Computed values

InAsO₄ (I4̄) / hybrid DFT (HSE06) / volume per atom: 20 A^3/atom